DFT results

1. CsKAs (space group R-3m, no. 166): DD-RSH-CAM with spin-orbit coupling calculated energy gap 0.95 eV
2. InSn4Sb7 (space group P-3m1): r2SCAN+rVV10 incompressibility 45 GPa
3. Rb3Bi2As5 (space group P41, no. 76): r2SCAN+rVV10 incompressibility 15 GPa
4. TlSe-type TlInS2 (space group I4/mcm), temperature: 300, bands: hse06, carriers: electrons, doping: 19: perturbation theory (r2SCAN) electronic relative permittivity εel provided to AMSET 7.1